Computed values

| crystal | space group | case | functional | conduction band minimum below the vacuum level [eV] |
|---|---|---|---|---|
| HfGeO4 | I41/a | (001) surface, 5.3 Å film | r2SCAN | 4.01 |